First-principles data

When ordered Hf0.4Zr0.6O2 (R-3m) is calculated with PBE, the electron effective mass is 0.94 m_e.
When MnSnS2 (C2/m) is calculated with PBEsol (remark: doubtful: it includes the strain energy of another functional's geometry), the formation energy is -0.39 eV/atom.
We ran PBE on rutile-type zirconium dioxide and found that its elastic constant C33 is 435.3 GPa and its elastic constant C44 is 92.45 GPa.
We ran MACE-MPA-0 (machine-learned potential) on YHfNO2 (Pmma) and found that its formation energy is -2.65 eV/atom.
When 4H-silicon carbide (P63mc) (+1.2% shear strain between [11-20] and [1-100]) is calculated with HSE06@PBE, the calculated smallest direct gap is 4.383 eV. Measurements on unstrained SiC (cubic, F-43m) find a smallest direct gap of 6.0 eV (300 K).
We ran r2SCAN+D4 on ordered Ga0.5Al0.5Sb (P3m1) and found that its shear modulus (Hill average) is 32.80 GPa, its Young's modulus (Hill average) is 82.42 GPa, its elastic constant C11 is 104.2 GPa, its elastic constant C12 is 37.76 GPa and its elastic constant C13 is 24.84 GPa.
When MoO3 (Cmcm) is calculated with rev-vdW-DF2, the lattice constant a is 3.768 Å, the lattice constant c is 3.747 Å, the density is 4.697 g/cm³, the mean distance to the nearest neighbour is 1.802 Å, the shortest distance from Mo to its first shell of neighbours is 1.679 Å and the longest distance from Mo to its first shell of neighbours is 1.679 Å. As measured, MoO3 (Pnma) has a density of 4.69 g/cm³ (298 K).
We ran PBE on aluminum nitride (+3.6% uniaxial strain along [11-20]) and found that its energy relative to the unstrained cell is 12.69 meV/atom and its uniaxial stress, positive in tension is 10.51 GPa.
When SnWO5 (Pmc21) is calculated with PBE, the volume is 16.6 Å³/atom.
When In2NAs (Pm) is calculated with PBEsol, the density of states within about 0.4 eV of the Fermi level is 0.126 states/eV per atom.
We ran PET-MAD-S 1.6 (machine-learned potential) on BaPt5 (P6/mmm) (+1% biaxial strain in the (11-20) plane) and found that its volume is 19.5 Å³/atom.
When VNbO4 (I-4m2) is calculated with PBE (remark: doubtful: it includes the strain energy of another functional's geometry), the energy relative to the Pc structure is 25.69 meV/atom.
We ran r2SCAN on Ba3PbO (Pm-3m) (on the lattice of Sr3PbO) and found that its density of states within about 0.2 eV of the Fermi level is 0.105 states/eV per atom.
When WVN2 (P3m1) is calculated with PBEsol, the calculated band gap is 0.00 eV.
We ran PET-OMat-S (machine-learned potential) on zinc-blende aluminium phosphide (F-43m) and found that its volume is 20.9 Å³/atom.
When KAgTe (P4/nmm) (+0.5% uniaxial strain along [100]) is calculated with PBE, the volume is 31.6 Å³/atom.